{"formula": "V₆Ga₂C", "sg": "P4/mmm, no. 123", "xc": "r²SCAN", "density of electronic states g(E) within roughly 0.2 eV on either side of the Fermi level [states/eV per atom]": 0.655, "shear modulus (VRH average) [GPa]": 79.06, "VRH-averaged elastic modulus E [GPa]": 209.2, "elastic stiffness c11 [GPa]": 300.9, "elastic stiffness c12 [GPa]": 151.3, "elastic stiffness c13 [GPa]": 144.8}
{"formula": "Ti2PdAuGa4", "sg": "Amm2", "xc": "r²SCAN", "density of electronic states g(E) within roughly 0.2 eV on either side of the Fermi level [states/eV per atom]": 0.667}
{"formula": "LaCuZn2Si", "sg": "Imm2", "xc": "GGA-PBEsol", "density of electronic states g(E) within roughly 0.2 eV on either side of the Fermi level [states/eV per atom]": 0.375}
{"formula": "PdAl₂", "sg": "Fm3̄m, no. 225", "case": "pressure: 4 GPa", "xc": "r²SCAN", "density of electronic states g(E) within roughly 0.2 eV on either side of the Fermi level [states/eV per atom]": 0.360, "Fermi velocity averaged over the Fermi surface [10⁵ m/s]": 11.18}
{"formula": "BeCu3Te4", "sg": "P-43m", "xc": "N12", "density of electronic states g(E) within roughly 0.2 eV on either side of the Fermi level [states/eV per atom]": 0.587}
{"formula": "Ca2MgCu2", "sg": "Immm", "xc": "DFT-LDA", "density of electronic states g(E) within roughly 0.2 eV on either side of the Fermi level [states/eV per atom]": 0.605}
{"formula": "Ag₆HgGa", "sg": "P4/mmm, no. 123", "xc": "LDA (VWN)", "density of electronic states g(E) within roughly 0.2 eV on either side of the Fermi level [states/eV per atom]": 0.324}
{"formula": "LaAuCu₂", "sg": "Amm2, no. 38", "xc": "r²SCAN", "density of electronic states g(E) within roughly 0.2 eV on either side of the Fermi level [states/eV per atom]": 0.475}
{"formula": "Pb₂SnNbO₆", "sg": "P4/mmm, no. 123", "xc": "GGA-PBEsol", "density of electronic states g(E) within roughly 0.2 eV on either side of the Fermi level [states/eV per atom]": 0.380}
{"formula": "Fe6GaIn", "sg": "P4/mmm", "xc": "r2SCAN+SOC", "density of electronic states g(E) within roughly 0.2 eV on either side of the Fermi level [states/eV per atom]": 0.546, "highest spin magnetic moment among all atomic sites [μ_B]": 2.675, "highest atom-resolved orbital moment mL in absolute value [μ_B]": 0.055}
{"formula": "Ti3Pd5", "sg": "P4/mmm", "xc": "rev-vdW-DF2", "density of electronic states g(E) within roughly 0.2 eV on either side of the Fermi level [states/eV per atom]": 0.700}
{"formula": "Pd₃Al", "sg": "Fm3̄m, no. 225", "xc": "r²SCAN", "density of electronic states g(E) within roughly 0.2 eV on either side of the Fermi level [states/eV per atom]": 0.362, "Fermi velocity averaged over the Fermi surface [10⁵ m/s]": 6.670}